## amorphous ternary oxide containing indium and zinc in a mole ratio of 5 to 1, interstitial H (charge -1)
r²SCAN results
remark: not checked against measurements; a learned potential made the glass; with the core hole its sign may differ; some sites aren't minima in HSE06; some sites include a lasting rearrangement of the glass; most sites probably have a lower form
scatter (1σ) of the initial-state O 1s binding-energy shift (among 30 sites, each averaged over the O within 4 Å of the defect, relative to the same atoms without it): 0.09 eV

## amorphous ternary oxide containing gallium and zinc in a mole ratio of 1 to 2, interstitial H (charge +1)
r²SCAN results
remark: not checked against measurements; a learned potential made the glass; with the core hole its sign may differ; most sites include a lasting rearrangement of the glass
scatter (1σ) of the initial-state O 1s binding-energy shift (among 27 sites, each averaged over the O other than a hydroxyl's within 4 Å of the defect, relative to the same atoms without it): 0.08 eV